Computed values

vdW-DF-cx gives Pd$_{2}$CoNiSn$_{8}$ in I4/mmm (remark: doubtful: it includes the strain energy of another functional's geometry) a ΔH$_{mix}$ relative to PdNiSn$_{4}$ (P4/mmm) and PdCoSn$_{4}$ (P4/mmm) of 1.114 meV per atom.